First-principles data

crystal; symmetry; system; theory; mean atomic volume [A^3/atom]
intermetallic Mn3Co4Al; Cmmm; Cmmm site ordering, fraction of unlike pairs = 42%; PET-OMat-S (machine-learned potential); 12
tin lead oxide (Sn3Pb5O8); I4mm; -; rSCAN; 19
intermetallic MgScIr4; F-43m; uniaxial strain ε = +0.5% along [111]; r²SCAN; 16
indium gallium aluminum phosphide (In2GaAl2P5); I-4m2; -; r2SCAN+SOC; 22